DFT results

- GeSi₃ (space group Cm), -2% uniaxial strain along [001]: PBE0 computed smallest direct gap 1.649 eV
- KLiTa₂O₆ (space group R32): HSE06@PBE computed smallest direct gap 4.394 eV